Calculated properties

Task: estimate the PBE+D3(BJ) result for TaSnS2Se2 (space group P-6m2).
Answer: density 6.698 g/cm³, mean distance to the nearest neighbour 2.604 Å, lattice constant a 3.500 Å, lattice constant c 12.19 Å and mean distance from the Sn site to its 6 nearest neighbours 2.594 Å